hexagonal lanthanum(III) oxide [P-3m1, #164], substitutional aluminum impurity at the lanthanum site next to a substitutional nitrogen impurity at the oxygen site (Al_La–N_O), charge +4, at a 4-fold site of O, C1 symmetry, local vibrational mode: the 2nd highest of 6, an asymmetric O-N-O stretch by RPBE at r²SCAN's lattice (remark: its lab check passed, but had no case like this) => harmonic wavenumber 902 1/cm
Si(100)-(2×1), with one NH2 and one H on each dimer, and every NH2 on the same side of the row, band of the Si-N stretch of NH bonded to Mo and Si (mixed with the Mo-N stretch of NH bonded to Mo and Si; the lower in wavenumber of 2 such; one mode per cell) at the reacting site after the step N-H* + MoO2Cl2 → N-MoO2Cl* + HCl, 1.2 nm² cell by rev-vdW-DF2 (remark: not checked against measurements; the product may have lower forms) => surface-normal component of the infrared intensity per cell 0.2 km/mol